First-principles data

We ran DFT (r2SCAN) on AlN (P63mc) with O on 6.25% of the N sites (3.0×10²¹ cm⁻³) (periodic array of neutral dopants, at the undoped r2SCAN lattice) (remark: not checked against measurements) and found that its change in Fermi level penetration into the conduction band caused by the spin–orbit interaction (undoped host, rigid-band model, matched electron concentration) is 0.000 eV.
When the band of the bend of OH bonded to Si (6 modes per cell) at the reacting site before the step O-H* + HfCl4 → O-HfCl3* + HCl on hydroxylated α-quartz SiO2(10-10) with 7.6 vicinal Si–OH per nm² (1.3 nm² cell) is calculated with rev-vdW-DF2 (remark: such values missed their lab check in r2SCAN+rVV10), the intensity-weighted ⟨ν̃_harm⟩ is 1023 1/cm.
We ran hybrid DFT (HSE06) on the lithium–lithium complex (LiGa–LiGa) in β-Ga2O3 (charge -1, spin 1/2, on the Ga site with 4 O at a mean 1.84 Å and the Ga site with 4 O at a mean 1.84 Å, about C2 symmetry, nucleus: Ga with 6 O at 1.92 to 2.11 Å, 4.46 Å from the atom with the most spin, mean of 2 alike) and found that its ⁶⁹Ga nuclear quadrupole coupling eQV_zz/h is 13.4 MHz, its η_EFG is 0.52 and its spin density integrated over the atom's Voronoi cell is 0.000 electrons.
We ran r²SCAN molecular dynamics on the recoil ejection of Mg from the surface of bare (100)-oriented MgO surface (kick 25° from the outward normal at a random open azimuth to the Mg atom, which has 5 Mg-O bonds to the surface and lies 0.04 Å below the highest atom, 1.41 nm² cell at 0 K, one trajectory after a recoil of 16.2 eV) and found that its kinetic energy of Mg along the surface normal at t = 5.62 fs is 12.34 eV, its kinetic energy of Mg along the surface normal at t = 10.74 fs is 10.69 eV, its kinetic energy of Mg along the surface normal at t = 16.34 fs is 8.54 eV, its kinetic energy of Mg along the surface normal at t = 22.65 fs is 6.36 eV, its kinetic energy of Mg along the surface normal at t = 29.8 fs is 4.69 eV and its kinetic energy of Mg along the surface normal at t = 39.22 fs is 3.30 eV.
We ran DFT (r2SCAN) on an O atom (bonded to 1 Ga and 2 Zn; 3.09 Å from the defect) at an O vacancy (charge 0; the missing O was bonded to 1 Ga and 3 Zn; nearest metals Zn at 1.4 Å, Zn at 1.8 Å, Zn at 1.9 Å, Ga at 3.0 Å and Zn at 3.4 Å) in a-Ga-Zn-O (cation ratio Ga:Zn = 1:5) (remark: such values missed their lab check; a learned potential made the glass; includes a lasting rearrangement of the glass) and found that its ¹⁷O quadrupolar coupling constant C_Q is -4.41 MHz and its quadrupolar asymmetry is 0.86.
We ran DFT (r2SCAN) on an O atom (bonded to 1 In and 2 Ga; 2.35 Å from the defect) at an O vacancy (charge 0; the missing O was bonded to 3 Ga; nearest metals Ga at 1.5 Å, Ga at 1.6 Å, Ga at 2.3 Å, In at 3.5 Å and Ga at 3.7 Å) in a-In-Ga-O (cation ratio In:Ga = 1:5) (remark: such values missed their lab check; a learned potential made the glass) and found that its ¹⁷O quadrupolar coupling constant C_Q is 2.69 MHz and its quadrupolar asymmetry is 0.39.
We ran CCSD(T)//ωB97X-D3(BJ) on the gas-phase dissociation P(OEt)3 → P(OEt)2 + OEt (remark: not checked against measurements; a structure keeps a stray imaginary mode) and found that its bond dissociation energy at 0 K is 4.03 eV.
We ran ωB97X-D3(BJ) on the product complex of the gas-phase protolysis Hf(N(CH3)2)4 + (CH3)2NNH2 → Hf(CH3N(CH3)NH)(N(CH3)2)3 + HN(CH3)2 (singlet) and found that its relative entropy at 298 K and 1 bar (vs. separated reactants) is -216.9 J/(mol K) and its overall charge on the first reactant's atoms by Hirshfeld (stockholder) partitioning is 0.00 e.
When CdTe (F-43m) (in shear on (110) along [001], other stresses relaxed) is calculated with DFT-PBEsol, the true shear stress τ at γ = 21% is 4.17 GPa, the true shear stress τ at γ = 24.5% is 4.73 GPa and the true shear stress τ at γ = 25.4% is 4.72 GPa.
When manganese substituting for aluminum (MnAl) in YAl3N4 (Cm) (an ordered alloy, on the 2a site with 4 N neighbours at a mean 1.95 Å, with the pure elements as reservoirs) is calculated with hybrid DFT (HSE06) (remark: a hybrid suits this metal reservoir poorly; not checked against measurements), the defect formation energy at mid-gap is 1.94 eV, the q minimizing the formation energy E_f(q) at EF = Eg/2 above the VBM is -1 e, the defect formation energy at the valence band maximum (q = +3) is 0.30 eV, the defect formation energy at the valence band maximum (q = +1) is 1.23 eV, the defect formation energy at the valence band maximum (q = 0) is 2.08 eV and the defect formation energy at the valence band maximum (q = -1) is 3.81 eV.
We ran TASK on r²SCAN geometries on Zn-site-doped ZnSe (F-43m) with 6.9×10²⁰ Al atoms per cm³ (3.12% of that sublattice) (periodic array of neutral dopants, at the undoped r2SCAN lattice, no spin-orbit coupling) (remark: not checked against measurements) and found that its v_doped/v_undoped (band velocity at the Fermi surface, supercell folding corrected) is 0.99, its Bloch spectral weight of the unfolded band at the Fermi level EF is 98 %, its aluminum admixture in the band at the Fermi energy is 1.9 % and its replaced-atom character of the undoped band at the Fermi surface is 1.5 %.
We ran rev-vdW-DF2 on Ni in place of one N atom 4.3 Å below the TiN(100) surface and found that its z(Ni) − z(top atoms of clean surface) is -4.23 angstrom, its Δr(Ni) relative to the lattice site is 0.07 angstrom, its distance between Ni and the closest Ti atom is 2.25 angstrom, its atoms-in-molecules (AIM) charge of nickel is -1.12 e and its maximal displacement magnitude among host atoms is 0.25 angstrom.
We ran r²SCAN+rVV10 on an N atom (in C2H7NSi; bonded to 2 C and Si) of the adsorbed product of the step N-SiH(NMe2)2* + H → N-SiH(NMe2)* + HNMe2 (earlier: SiH(NMe2)3 binds at N-H and loses NMe2 as HNMe2) on β-Si3N4(0001) (6.0 NH2/nm², 6.0 NH/nm²) (coverage 0.67 per nm²) (remark: the product may have lower forms) and found that its N–C bond length is 1.45 angstrom, its N–Si bond length is 1.74 angstrom and its vertical offset Δz from the highest non-H atom of the pre-adsorption surface is 2.5 angstrom.
We ran RPBE//r²SCAN+rVV10 on the etch step (*Si)2SiBr2 + F2(g) → (*Si)SiBr2F + *SiF (F2 breaking the Si-Si back bond; once the site has reacted with 1 Br2) on Si(100)(2×1) with two Br atoms per dimer (one on each Si) (1.18 nm² cell) (remark: not checked against measurements; includes the strain of a crowded layer; one ligand starts as a bridge to another atom; other bonds change too) and found that its ΔE_rxn from isolated reactants to product is -6.99 eV.
We ran optB86b-vdW on r²SCAN geometries on Sn migration by the vacancy mechanism in Ru2Al3 (I4/mmm) (starting from Sn on Ru's site and a vacancy of Ru, whose lowest pair has Sn moved to Al's site) (remark: not checked against measurements; the host rearranges differently round the pair and the lone vacancy) and found that its solute–vacancy binding energy (positive = attractive) is 0.55 eV.
We ran r²SCAN+rVV10//rev-vdW-DF2 on Al(N(CH3)2)Br* → AlBr* + N(CH3)2* on the Al-terminated D0_23-ZrAl3(110) surface (remark: this method puts whole depositions too far uphill) and found that its reaction energy E_rxn, non-interacting separate adsorbates is 0.10 eV.
We ran DD-r²SCAN on a vacancy of Ti in anatase TiO2 (I41/amd) (net spin 2 μB at charge 0 and 1 μB at charge -1, in a metastable form at charge 0) (remark: one charge is never the lowest (negative U); one vibration describes it poorly; from an extrapolated curve; such values missed their lab check) and found that its Huang–Rhys factor S for relaxation in charge state 0 from the geometry of charge state -1 is 67.
When tantalum substituting for nickel (TaNi) in Ni2Al3 (P-3m1) is calculated with DFT (r2SCAN), the QTAIM atomic charge q(Ta) is -1.34 e, the local magnetic moment on Ta is 0 μB, the relaxation volume is 16.4 Å3, the nearest Ta–Al separation is 2.54 angstrom and the nearest Ta–Ni separation is 2.62 angstrom.
When the scandium–vacancy complex (ScHf–VO) in monoclinic HfO2 (on the O site with 4 Hf neighbours at a mean 2.20 Å, net spin 0 μB at charge -1 and 1 μB at charge -2) is calculated with DFT (r2SCAN) (remark: the pair isn't bound at some charges; one charge would lose its carrier to a band; such energies were too low in their lab check), the E_abs for electron photoemission to the conduction band from q = -2 (vertical) is 0.56 eV.
We ran r²SCAN+rVV10//rev-vdW-DF2 on the CH2CHCC adsorbate on the Al/Ru-terminated RuAl(110) facet (remark: the same calculation in rev-vdW-DF2 missed its lab check; the slab's lower magnetic state isn't used) and found that its formation energy w.r.t. CH4(g) + H2(g) is 4.50 eV.
We ran rev-vdW-DF2 on gaseous Mg(C7H19Si2)2(C4H10O) (C7H19Si2 has SMILES C[Si](C)(C)[CH-][Si](C)(C)C, C4H10O has SMILES CCOCC) (from the crystal with space group C2221, 2 formula units per primitive cell) and found that its dipole moment μ is 6.33 D, its d_avg(Mg–O) is 2.088 angstrom and its d_avg(Mg–C) is 2.140 angstrom.
We ran r²SCAN+rVV10 on the etch step *InBr + Br2(g) → *InBr-Br + Br (on 1 As), where Br is shared with In (Br2 splitting its Br-Br bond; once the site has reacted with 1 Br2) on (110)-oriented InAs with a clean surface (1.57 nm² cell) (remark: not checked against measurements) and found that its initial-state adsorption energy E_ads (negative values indicate binding) is -1.04 eV.
We ran optB86b-vdW on a WS2 monolayer on a polar single-layer CuBiP2S6 substrate (2×2 on 1×1 cells, the polar layer strained to fit, the polar layer's dipole away from WS2, which lies on its side without the Cu) (remark: not checked against measurements; this method probably binds layers somewhat too strongly) and found that its energy per unit area required to separate the layers is 19.65 meV/Å².
We ran DFT (r2SCAN) on an O atom (bonded to 3 Ga; 3.56 Å from the defect) at interstitial H (charge +1; as a hydroxyl; nearest metals Ga at 2.5 Å, Ga at 2.5 Å, Ga at 2.8 Å, Zn at 3.1 Å and Zn at 3.3 Å) in a-Ga-Zn-O (cation ratio Ga:Zn = 5:1) (remark: such values missed their lab check; a learned potential made the glass) and found that its ¹⁷O quadrupolar coupling constant C_Q is 6.26 MHz and its quadrupolar asymmetry is 0.60.
When interstitial H at the coherent interface of C54 TiSi2(001) with O-terminated α-quartz SiO2(0001) (one solute atom per 0.59 nm², matched at 1:1 surface cells, rotated by 0.1°, SiO2 strained by -2.9% and -3.4%, with a the shortest axis and c the longest) is calculated with DFT-PBEsol (remark: the same calculation in r2SCAN missed its lab check; an idealized interface, with no sites tried inside the SiO2; the fracture surfaces are metastable; the conductor would break within itself first; the bare oxygen-rich face may have a lower form), the free-surface minus interface segregation energy per solute atom (Rice-Wang, negative = embrittling), with the solute on the TiSi2 fracture surface is -1.07 eV.
When the conversion of aqueous [Sn(C2H8NO)(OH)(H2O)3]²⁺ to [Sn(C2H7NO)(OH)(H2O)]⁺ and H⁺ accompanied by loss of 2 H2O molecules (ligand, in any protonation state: ethanolamine) is calculated with DLPNO-CCSD(T)/CBS//B3LYP-D4 plus ωB97M-V/SMD solvation with no outer waters and a literature proton hydration energy (remark: the same calculation in ωB97M-V/SMD missed its lab check; the method's mean absolute error on like measurements is 4.4 log units), the acidity constant pK_a at 25 °C is -1.9.
When the band of the Ge-H stretch of GeH bonded to Ge and two Si (one mode per cell) at the reacting site before the step O-H* + SiMe3(NMe2) → O-SiMe3* + HNMe2 on Si0.5Ge0.5(100) with every dimer's Si capped by OH and its Ge by H, the OH groups on alternate sides of the row (1.2 nm² cell) is calculated with DFT-PBEsol (remark: not checked against measurements; one random arrangement of the alloy), the infrared intensity per cell for polarization perpendicular to the surface is 21 km/mol.
When Co diffusion in bulk hcp Ru is calculated with DFT (r2SCAN) (remark: this method missed its lab check), the Co–V pair migration energy (Ru sites) is 2.04 eV.
When one additional He atom incorporated in an amorphous Ta4N5 matrix (mean over cells, no tunneling) is calculated with RPBE + harmonic transition-state theory on rescaled r²SCAN geometries and vibrations (remark: not checked against measurements; a cell of the glass isn't fully settled; the settled glass's own saddles weren't calculated, which makes the barrier unsure; for H in metallic glasses such barriers are mostly above the measured ones; a learned potential made the glass; may be off by several orders of magnitude), the log₁₀(D/m² s⁻¹) at 25 °C is -53.3, the log₁₀(D/m² s⁻¹) at 100 °C is -43.9 and the log₁₀(D/m² s⁻¹) at 400 °C is -27.3.
When a Ga atom (neighbours O at 1.85, 1.92, 1.94 and 2.00 Å; H at 1.70 Å; nearest metal Ga at 2.90 Å; 1.7 Å from the defect) at interstitial H (charge -1; as H on metal; nearest metals Ga at 1.7 Å, Zn at 1.8 Å, Ga at 2.7 Å, Ga at 3.1 Å and In at 3.2 Å) in a-InGaZnO (In:Ga:Zn = 2:3:1) is calculated with HSE06 ΔSCF on r²SCAN geometries (remark: not checked against measurements; a learned potential made the glass; usually not the lowest form at this charge; without the cell's charged background, about 0.2 eV higher per unit of positive charge), the Ga 2p XPS binding energy shift vs. the mean over Ga atoms in the defect-free film is -0.11 eV.
When the transition state of the gas-phase protolysis Ru(C2H5)Cp(CO)2 + H2O2 → Ru(OOH)Cp(CO)2 + C2H6 (singlet path, step 1 of 2) is calculated with ωB97X-D3(BJ), the abs(ν_imag) is 1239 1/cm, the d(Ru–H) of the additional bond between the reactants is 2.02 angstrom, the Mayer bond order of the additional Ru–H bond between the two reactants is 0.15, the d(C–O) of the additional bond between the reactants is 2.02 angstrom, the Mayer bond order of the additional C–O bond between the two reactants is 0.25 and the overall charge on the first reactant's atoms by Hirshfeld (stockholder) partitioning is 0.19 e.
When a surface Ta atom (bonded to 5 N, and to Si of the adsorbate; 0.6 Å below the adsorbate-free surface's top heavy atom) beside intact adsorbed SiCl4 on bare, distorted (100) surface of cubic TaN (coverage 0.65 per nm²) is calculated with PBEsol ΔSCF on r²SCAN+rVV10 geometries (remark: its lab check passed, but had no case like this; the thin slab distorts; the surface is metastable, as it has a lower form; partly dissociated, with a bond stretched by over 18%; the slab is probably too thin, so it may be 0.4 eV off; at best metastable, as a reacted form is lower), the Ta 4f7/2 relative binding energy (substrate line set to zero) is -0.20 eV.